## the aqueous cleavage of the Si-O bond of Si(NH2)2(OH)-OSiH3 (a cluster model of silicon oxynitride) by H2F3⁻, 3 further explicit waters, etchant at 1 mol/L, an alternative to the lowest path found, associative path
ωB97M-V/C-PCM//B3LYP-D4 results
remark: this method missed its lab check
largest free energy barrier at 25 °C measured from the reactants or any preceding minimum: 102.0 kJ mol⁻¹

## HCl-mediated In–O bond scission in the In2O3 model cluster InCl2(H2O)-OIn(OH)2(H2O) in water, 1 M preassembled etchant plus 3 more explicit water molecules, initial binding of the incoming ligand at the metal, not the lowest channel identified
ωB97M-V/SMD//B3LYP-D4 results
remark: this method missed its lab check; the metal has fewer neighbors than in many solids, so may react far more easily than its film; the metal may hold too few waters; ωB97M-V's barriers on metals are below measured ones; forms with a further bridge, which can be much lower, were left out
largest free energy barrier at 25 °C measured from the reactants or any preceding minimum: 53.0 kJ mol⁻¹

## the aqueous cleavage of the Ge-Ge bond of Ge(OH)3-GeH3 (a cluster model of germanium) by HF with H3O⁺, 3 further explicit waters, etchant at 1 mol/L, its parts already together, associative path
ωB97M-V/C-PCM//B3LYP-D4 results
remark: this method missed its lab check; ωB97M-V's barriers for Ge and SiGe are far above those from measured etch rates
largest free energy barrier at 25 °C measured from the reactants or any preceding minimum: 206.3 kJ mol⁻¹
log10 of the Eyring rate constant per bond (s⁻¹) at 25 °C and 1 M preassociated etchant: -23.3

## cleavage by aqueous H3PO4 of the Mo–N bond in a MoO2(OH)-NHMoO2OH cluster modeling the oxidized surface of molybdenum nitride, explicit solvation by 3 extra H2O, etchant conc. 1 M, alternate mechanism to the lowest found, via initial addition of the new ligand to the metal
LC-ωPBE-D3(BJ)/SMD//B3LYP-D4 results
remark: this method missed its lab check; rough, as a constrained structure stands in for a saddle; the metal has fewer neighbors than in many solids, so may react far more easily than its film; the metal may hold too few waters; ωB97M-V's barriers on metals are below measured ones; forms with a further bridge, which can be much lower, were left out
largest free energy barrier at 25 °C measured from the reactants or any preceding minimum: 23.1 kJ mol⁻¹

## germanium-silicon bond oxidation by an aqueous etchant of H2O2 plus HF in the GeH3-SiH3 cluster used to model SiGe, alternative pathway (not the lowest found), one-step oxidation, +3 explicit H2O, 1 M etchant preassociated
LC-ωPBE-D3(BJ)/SMD//B3LYP-D4 results
remark: this method missed its lab check; ωB97M-V's barriers for Ge and SiGe are far above those from measured etch rates
largest free energy barrier at 25 °C measured from the reactants or any preceding minimum: 149.1 kJ mol⁻¹

## aqueous-phase oxidation of Ge(SiH3)F2-SiH3 (a cluster representing SiGe) at the Ge-Si bond by the HO2⁻ ion, 3 additional explicit water molecules, 1 M etchant, stepwise oxidation, alternative to the lowest pathway found
ωB97M-V/C-PCM//B3LYP-D4 results
remark: this method missed its lab check; rough, as a constrained structure stands in for a saddle; ωB97M-V's barriers for Ge and SiGe are far above those from measured etch rates
largest free energy barrier at 25 °C measured from the reactants or any preceding minimum: 58.1 kJ mol⁻¹

## HF-mediated Si–O bond hydrolysis in Si(OSiH3)3–OH (SiO2 cluster model) in water, plus 3 explicit H2O, etchant conc. 1 M, proceeding associatively on a path other than the lowest found
PBE0-D3(BJ)/SMD//B3LYP-D4 results
remark: this method missed its lab check
largest free energy barrier at 25 °C measured from the reactants or any preceding minimum: 84.0 kJ mol⁻¹

## hydrolytic cleavage of the silicon–oxygen bond of the SiO2 model compound Si(OH)F2-OSiH3 by H2O in an aqueous medium, 2 additional explicit water molecules, pure water, associative mechanism
ωB97M-V/C-PCM//B3LYP-D4 results
remark: this method missed its lab check
largest free energy barrier at 25 °C measured from the reactants or any preceding minimum: 55.4 kJ mol⁻¹
log10 of the per-bond transition state theory rate in s⁻¹ at 25 °C in pure H2O: 3.1

## the aqueous cleavage of the Sc-O bond of Sc(OH)F(H2O)-OSc(OH)2(H2O) (a cluster model of Sc2O3) by H3PO4, 3 further explicit waters, etchant at 1 mol/L, an alternative to the lowest path found, a path on which the metal first binds the new group
PBE0-D3(BJ)/SMD//B3LYP-D4 results
remark: this method missed its lab check; the metal has fewer neighbors than in many solids, so may react far more easily than its film; the metal may hold too few waters; ωB97M-V's barriers on metals are below measured ones; forms with a further bridge, which can be much lower, were left out
largest free energy barrier at 25 °C measured from the reactants or any preceding minimum: 44.7 kJ mol⁻¹

## the aqueous oxidation of the Ge-Si bond of Ge(SiH3)(OH)F-SiH3 (a cluster model of SiGe) by peracetic acid, 3 further explicit waters, etchant at 1 mol/L, an alternative to the lowest path found, multistep oxidation
PBE0-D3(BJ)/SMD//B3LYP-D4 results
remark: this method missed its lab check; ωB97M-V's barriers for Ge and SiGe are far above those from measured etch rates
largest free energy barrier at 25 °C measured from the reactants or any preceding minimum: 74.7 kJ mol⁻¹

## Si-Br hydrolysis of Si(SiH3)3-Br by H2O (halogen-etched Si cluster model, aqueous), 4 additional explicit water molecules, pure water, associative mechanism
r²SCAN-D4/SMD//B3LYP-D4 results
remark: this method missed its lab check; rough, as its top isn't a saddle
largest free energy barrier at 25 °C measured from the reactants or any preceding minimum: 37.9 kJ mol⁻¹
log10 of the per-bond transition state theory rate in s⁻¹ at 25 °C in pure H2O: 6.2

## aqueous cleavage of the Si-O bond of Si(OH)2-O in the ring Si(OH)2O(SiH2O)3 (a cluster model of SiO2) by HF with HCl, with 3 extra water molecules treated explicitly, 1 mol L⁻¹ preassembled etchant, via an associative pathway
ωB97M-V/SMD//B3LYP-D4 results
remark: this method missed its lab check
largest free energy barrier at 25 °C measured from the reactants or any preceding minimum: 53.7 kJ mol⁻¹
log10 of the Eyring rate constant per bond (s⁻¹) at 25 °C and 1 M preassociated etchant: 3.4

## OH⁻ attack on the Si-Si bond of Si(OH)3-SiH2BH3⁻ in water (cluster model of B-doped silicon), plus 3 explicit H2O, etchant conc. 1 M, proceeding associatively on a path other than the lowest found
ωB97M-V/SMD//B3LYP-D4 results
remark: this method missed its lab check; continuum solvation is poor at so high a charge
largest free energy barrier at 25 °C measured from the reactants or any preceding minimum: 85.1 kJ mol⁻¹

## aqueous-phase scission of the Si-O linkage by H3PO4 in the Si(CH3)(OH)2-OSiH3 cluster representing a low-κ SiCOH dielectric, 6 additional explicit water molecules, 1 M etchant, associative mechanism
r²SCAN-D4/SMD//B3LYP-D4 results
remark: this method missed its lab check
largest free energy barrier at 25 °C measured from the reactants or any preceding minimum: 68.4 kJ mol⁻¹
log10(k_Eyring/s⁻¹) per bond at 25 °C with 1 mol/L etchant: 0.8

## the aqueous cleavage of the Si-N bond of SiF3-N(SiH3)2 (a cluster model of silicon nitride) by F⁻, 6 further explicit waters, etchant at 1 mol/L, associative path
ωB97M-V/SMD//B3LYP-D4 results
remark: this method missed its lab check; ωB97M-V's Si-N barriers are far below those from measured etch rates
largest free energy barrier at 25 °C measured from the reactants or any preceding minimum: 49.0 kJ mol⁻¹
log10(k_Eyring/s⁻¹) per bond at 25 °C with 1 mol/L etchant: 4.2

## silicon nitride wet-etch step in which aqueous HF with H3PO4 breaks the Si-N bond of the model cluster Si(OH)2F-NHSiH3, 3 additional explicit water molecules, 1 M preassociated etchant, alternative associative pathway, not the lowest path found
ωB97M-V/C-PCM//B3LYP-D4 results
remark: this method missed its lab check; ωB97M-V's Si-N barriers are far below those from measured etch rates
largest free energy barrier at 25 °C measured from the reactants or any preceding minimum: 68.3 kJ mol⁻¹

## HF-mediated Nb–O bond scission in the Nb2O5 model cluster NbO(OH)2-ONbO(OH)2 in water, 3 additional explicit waters, etchant concentration 1 mol/L, via initial coordination of the entering group to the metal
PBE0-D3(BJ)/SMD//B3LYP-D4 results
remark: this method missed its lab check; the metal has fewer neighbors than in many solids, so may react far more easily than its film; the metal may hold too few waters; ωB97M-V's barriers on metals are below measured ones; forms with a further bridge, which can be much lower, were left out
largest free energy barrier at 25 °C measured from the reactants or any preceding minimum: 28.6 kJ mol⁻¹
log10(k_Eyring/s⁻¹) per bond at 25 °C with 1 mol/L etchant: 7.8

## aqueous cleavage of the Si-C bond of Si(OH)2F-CH2SiH3 (a cluster model of SiC or SiCO) by water (helped by NH3), 3 additional explicit water molecules, 1 M etchant, associative mechanism
LC-ωPBE-D3(BJ)/SMD//B3LYP-D4 results
remark: this method missed its lab check
largest free energy barrier at 25 °C measured from the reactants or any preceding minimum: 137.2 kJ mol⁻¹
log10(k_Eyring/s⁻¹) per bond at 25 °C with 1 mol/L etchant: -11.3

## oxidation of the Si-Si bond of SiH(SiH3)F-SiH3 (Si cluster model) by peracetic acid(aq) with HF(aq), microsolvated by 3 additional waters, 1 M etchant with its components preassociated, oxidation via a stepwise route
PBE0-D3(BJ)/SMD//B3LYP-D4 results
remark: this method missed its lab check
largest free energy barrier at 25 °C measured from the reactants or any preceding minimum: 67.5 kJ mol⁻¹
log10 of the Eyring rate constant per bond (s⁻¹) at 25 °C and 1 M preassociated etchant: 1.0

## oxidation of the Si-Si bond in the silicon cluster model Si(SiH3)(OH)2-SiH3 by H2O2 in aqueous solution, 2 more waters included explicitly, 1 mol dm⁻³ etchant, oxidation proceeds stepwise
LC-ωPBE-D3(BJ)/SMD//B3LYP-D4 results
remark: this method missed its lab check
largest free energy barrier at 25 °C measured from the reactants or any preceding minimum: 101.2 kJ mol⁻¹
log10(k_Eyring/s⁻¹) per bond at 25 °C with 1 mol/L etchant: -4.9

## NH3-mediated Si–Ge bond hydrolysis in SiH(GeH3)(OH)–GeH3 (SiGe cluster model) in water, 3 additional explicit water molecules, 1 M etchant, associative mechanism
LC-ωPBE-D3(BJ)/SMD//B3LYP-D4 results
remark: this method missed its lab check; ωB97M-V's barriers for Ge and SiGe are far above those from measured etch rates
largest free energy barrier at 25 °C measured from the reactants or any preceding minimum: 54.8 kJ mol⁻¹
log10(k_Eyring/s⁻¹) per bond at 25 °C with 1 mol/L etchant: 3.2

## aqueous oxidation of the Si-H bond of Si(SiH3)(OH)2-H (a cluster model of silicon) by H2O2 with HCl, microsolvated by 3 additional waters, 1 M etchant with its components preassociated, oxidation via a stepwise route
LC-ωPBE-D3(BJ)/SMD//B3LYP-D4 results
remark: this method missed its lab check
largest free energy barrier at 25 °C measured from the reactants or any preceding minimum: 120.8 kJ mol⁻¹
log10 of the Eyring rate constant per bond (s⁻¹) at 25 °C and 1 M preassociated etchant: -8.4

## oxidation of the In–As bond in the InAs cluster model In(OH)2(H2O)-AsH2 by H2O2 in aqueous solution, no additional explicit water molecules, 1 M etchant, stepwise oxidation
LC-ωPBE-D3(BJ)/SMD//B3LYP-D4 results
remark: this method missed its lab check; B3LYP-D4 and ωB97M-V disagree, so the saddle may be misplaced; the metal has fewer neighbors than in many solids, so may react far more easily than its film; the metal may hold too few waters; ωB97M-V's barriers on metals are below measured ones
largest free energy barrier at 25 °C measured from the reactants or any preceding minimum: 145.7 kJ mol⁻¹
log10(k_Eyring/s⁻¹) per bond at 25 °C with 1 mol/L etchant: -12.7

## Si(OH)3–CH3 + HF2⁻(aq) (Si–C cleavage, low-k SiCOH cluster model), 2 additional explicit water molecules, 1 M etchant, associative mechanism
LC-ωPBE-D3(BJ)/SMD//B3LYP-D4 results
remark: this method missed its lab check
largest free energy barrier at 25 °C measured from the reactants or any preceding minimum: 159.9 kJ mol⁻¹
log10(k_Eyring/s⁻¹) per bond at 25 °C with 1 mol/L etchant: -15.2